First-principles data

According to r2SCAN on HSE06 geometries, the manganese-vacancy pair (Mn_Ga–V_N) in gallium nitride GaN (charge +3, spin 2, about Cs symmetry, nucleus: Ga with 4 N at 1.92 to 1.99 Å, 3.13 Å from the atom with the most spin, mean of 2 alike) (remark: the isotropic part lacks core polarization; in a test radical the isotropic part was over 25% off the all-electron value) has an isotropic ⁶⁹Ga hyperfine coupling a of 10.7 MHz and an axial ⁶⁹Ga hyperfine coupling b (A∥ = a + 2b) of 0.67 MHz.